Within r2SCAN meta-GGA, Ba2NbWN5 (Cmc21) (at 600 K) is found to have a lattice thermal conductivity of 1.9 W/(m K), an isotopically pure lattice thermal conductivity of 1.9 W/(m K), a lattice thermal conductivity in 100 nm grains of 1.6 W/(m K), a lattice thermal diffusivity of 0.82 mm²/s, an isochoric heat capacity of 2.27 MJ/(m³ K) and a heat capacity weighted anharmonic linewidth percent of frequency of 5.1.